{"formula": "a-InGaZnO4 (cooling rate 270 K/ps)", "case": "In atom (bonded to 6 O; 4.00 Å from the defect) at interstitial H (charge -1; as a hydroxyl; nearest metals Ga at 2.4 Å, In at 2.5 Å, Zn at 2.6 Å, In at 2.7 Å and Zn at 2.7 Å)", "xc": "r2SCAN", "remark": "such values missed their lab check, which had only other elements; a learned potential made the glass; it may ionize in a larger cell; metals trap two of the electrons, and in HSE06 such forms are almost never as stable as charge +1; includes a lasting rearrangement of the glass", "quadrupole coupling C_Q of ¹¹⁵In [MHz]": 125, "field-gradient asymmetry η": 0.84}
{"formula": "amorphous indium-gallium oxide (1:1 In:Ga)", "case": "In atom (bonded to 5 O; to 6 O without the defect; 2.52 Å from the defect) at an O vacancy (charge +2; the missing O was bonded to 2 In and 1 Ga; nearest metals Ga at 2.5 Å, In at 2.5 Å, In at 2.6 Å, Ga at 2.7 Å and In at 3.4 Å)", "xc": "LAK on r²SCAN geometries", "remark": "such values missed their lab check, which had only other elements; a learned potential made the glass", "quadrupole coupling C_Q of ¹¹⁵In [MHz]": 231}
{"formula": "amorphous In-Ga-Zn oxide (In:Ga:Zn = 3:1:2)", "case": "In atom (bonded to 5 O and 1 H; to 5 O without the defect; 1.90 Å from the defect) at interstitial H (charge -1; as H on metal; nearest metals Zn at 1.8 Å, In at 1.9 Å, In at 2.8 Å, Zn at 3.1 Å and Ga at 3.3 Å)", "xc": "LAK on r²SCAN geometries", "remark": "such values missed their lab check, which had only other elements; a learned potential made the glass; usually not the lowest form at this charge", "quadrupole coupling C_Q of ¹¹⁵In [MHz]": 250}
{"formula": "amorphous InGaZnO_x (In/Ga/Zn molar ratio 4/2/3)", "case": "In atom (with a share of the trapped electrons; neighbours O at 2.10, 2.15, 2.17 and 2.29 Å; nearest metal Zn at 3.18 Å; 3.62 Å from the defect) at interstitial H (charge -1; as a hydroxyl; nearest metals Zn at 2.3 Å, Zn at 2.5 Å, Zn at 2.7 Å, In at 2.7 Å and In at 2.8 Å)", "xc": "LAK on r²SCAN geometries", "remark": "such values missed their lab check, which had only other elements; a learned potential made the glass; it may ionize in a larger cell; metals trap two of the electrons, and in HSE06 such forms are almost never as stable as charge +1", "quadrupole coupling C_Q of ¹¹⁵In [MHz]": 257, "field-gradient asymmetry η": 0.49}
{"formula": "amorphous InGaZnO_x (In/Ga/Zn molar ratio 10/1/1)", "case": "In atom (bonded to 4 O and 1 H; to 5 O without the defect; 2.08 Å from the defect) at an O vacancy holding one H (charge -1; as H on metal; the missing O was bonded to 3 In; nearest metals In at 2.1 Å, In at 2.1 Å, In at 3.1 Å, In at 3.6 Å and Ga at 3.7 Å)", "xc": "HSE06 on r²SCAN geometries", "remark": "such values missed their lab check, which had only other elements; a learned potential made the glass; it may ionize in a larger cell; metals trap two of the electrons, and in HSE06 such forms are almost never as stable as charge +1; includes a lasting rearrangement of the glass", "quadrupole coupling C_Q of ¹¹⁵In [MHz]": -270}
{"formula": "amorphous InGaZnO_x (In/Ga/Zn molar ratio 3/1/1)", "case": "In atom (bonded to 5 O; to 6 O without the defect; 3.55 Å from the defect) at an O vacancy holding two H (charge +2; as one H on metal and a hydroxyl; the missing O was bonded to 1 In and 3 Zn; nearest metals In at 2.0 Å, Zn at 2.1 Å, Zn at 2.3 Å, Zn at 2.8 Å and Zn at 3.1 Å)", "xc": "r2SCAN", "remark": "such values missed their lab check, which had only other elements; a learned potential made the glass", "quadrupole coupling C_Q of ¹¹⁵In [MHz]": 262, "field-gradient asymmetry η": 0.47}
{"formula": "amorphous indium-zinc oxide (1:1 In:Zn)", "case": "In atom (bonded to 5 O; to 6 O without the defect; 2.29 Å from the defect) at an O vacancy holding two H (charge +2; as one H on metal and a hydroxyl; the missing O was bonded to 2 In and 1 Zn; nearest metals Zn at 1.9 Å, In at 2.0 Å, In at 2.3 Å, In at 3.2 Å and In at 3.4 Å)", "xc": "LAK on r²SCAN geometries", "remark": "such values missed their lab check, which had only other elements; a learned potential made the glass; the sign means little, as η is near 1", "quadrupole coupling C_Q of ¹¹⁵In [MHz]": -275}
{"formula": "amorphous indium-zinc oxide (5:1 In:Zn)", "case": "In atom (bonded to 6 O; 3.76 Å from the defect) at an O vacancy holding two H (charge +2; as one H on metal and a hydroxyl; the missing O was bonded to 4 In and 1 Zn; nearest metals Zn at 2.0 Å, In at 2.3 Å, In at 2.6 Å, In at 2.7 Å and In at 2.8 Å)", "xc": "HSE06 on r²SCAN geometries", "remark": "such values missed their lab check, which had only other elements; a learned potential made the glass", "quadrupole coupling C_Q of ¹¹⁵In [MHz]": 221}
{"formula": "amorphous In-Ga-Zn oxide (In:Ga:Zn = 5:1:3)", "case": "In atom (bonded to 6 O at 2.10 to 2.44 Å), defect-free, quenched sample 2", "xc": "r2SCAN", "remark": "such values missed their lab check, which had only other elements; a learned potential made the glass", "quadrupole coupling C_Q of ¹¹⁵In [MHz]": 112, "field-gradient asymmetry η": 0.58}
{"formula": "amorphous In-Ga-Zn oxide (In:Ga:Zn = 5:1:6)", "case": "In atom (bonded to 6 O; 3.42 Å from the defect) at interstitial H (charge -1; as H on metal; nearest metals Zn at 1.7 Å, Zn at 1.8 Å, In at 2.6 Å, In at 2.9 Å and Ga at 3.0 Å)", "xc": "LAK on r²SCAN geometries", "remark": "such values missed their lab check, which had only other elements; a learned potential made the glass; usually not the lowest form at this charge", "quadrupole coupling C_Q of ¹¹⁵In [MHz]": 288}
{"formula": "amorphous indium-gallium oxide (3:1 In:Ga)", "case": "In atom (bonded to 5 O and 1 H; to 5 O without the defect; 2.04 Å from the defect) at interstitial H (charge -1; as H on metal; nearest metals In at 1.9 Å, In at 2.0 Å, Ga at 2.8 Å, Ga at 3.2 Å and In at 3.4 Å)", "xc": "r2SCAN", "remark": "such values missed their lab check, which had only other elements; a learned potential made the glass; usually not the lowest form at this charge", "quadrupole coupling C_Q of ¹¹⁵In [MHz]": -165, "field-gradient asymmetry η": 0.55}
{"formula": "amorphous In-Ga-Zn oxide (In:Ga:Zn = 2:1:2)", "case": "In atom (bonded to 6 O at 2.09 to 2.32 Å), defect-free, quenched sample 2", "xc": "r2SCAN", "remark": "such values missed their lab check, which had only other elements; a learned potential made the glass", "quadrupole coupling C_Q of ¹¹⁵In [MHz]": 174, "field-gradient asymmetry η": 0.25}
{"formula": "amorphous InGaZnO_x (In/Ga/Zn molar ratio 1/4/1)", "case": "In atom (bonded to 5 O and 1 H; to 6 O without the defect; 1.99 Å from the defect) at interstitial H (charge -1; as H on metal; nearest metals In at 1.9 Å, In at 2.0 Å, Zn at 2.8 Å, In at 2.9 Å and Ga at 3.2 Å)", "xc": "HSE06 on r²SCAN geometries", "remark": "such values missed their lab check, which had only other elements; a learned potential made the glass; usually not the lowest form at this charge", "quadrupole coupling C_Q of ¹¹⁵In [MHz]": 187}
{"formula": "amorphous indium-gallium oxide (1:5 In:Ga)", "case": "In atom (bonded to 6 O; 2.98 Å from the defect) at interstitial H (charge +1; as a hydroxyl; nearest metals Ga at 2.4 Å, Ga at 2.5 Å, In at 2.5 Å, Ga at 2.8 Å and Ga at 2.9 Å)", "xc": "r2SCAN", "remark": "such values missed their lab check, which had only other elements; a learned potential made the glass", "quadrupole coupling C_Q of ¹¹⁵In [MHz]": 277, "field-gradient asymmetry η": 0.68}
{"formula": "amorphous InGaZnO_x (In/Ga/Zn molar ratio 2/1/1)", "case": "In atom (bonded to 5 O at 2.07 to 2.28 Å), sample 4, generated by quenching, no defect introduced", "xc": "HSE06 on r²SCAN geometries", "remark": "such values missed their lab check, which had only other elements; a learned potential made the glass", "quadrupole coupling C_Q of ¹¹⁵In [MHz]": -207}
{"formula": "In2O3 (amorphous)", "case": "In atom (bonded to 6 O; to 5 O without the defect; 2.71 Å from the defect) at interstitial H (charge -1; as a hydroxyl; nearest metals In at 2.7 Å, In at 2.9 Å, In at 2.9 Å, In at 3.0 Å and In at 3.2 Å)", "xc": "LAK on r²SCAN geometries", "remark": "such values missed their lab check, which had only other elements; a learned potential made the glass; the structure isn't a minimum in HSE06; it may ionize in a larger cell; metals trap two of the electrons, and in HSE06 such forms are almost never as stable as charge +1; includes a lasting rearrangement of the glass", "quadrupole coupling C_Q of ¹¹⁵In [MHz]": 146}